With rev-vdW-DF2, we obtain for the band of the Si-O stretch of OH bonded to Si (mixed with the motion of the slab's own bonds; bend of OH bonded to Si; the higher in wavenumber of 2 such; one mode per cell) at the reacting site after the step O-H* + O-Si(nPr)Cl2* → (O)2Si(nPr)Cl* + HCl (earlier: Si(nPr)Cl3 binds at O-H and loses Cl as HCl) on amorphous SiO2 with 4.1 OH per nm² (1.5 nm² cell) (remark: one small patch, and a learned potential made the glass; the product may have lower forms) a mean length of the stretching bonds of 1.612 Å.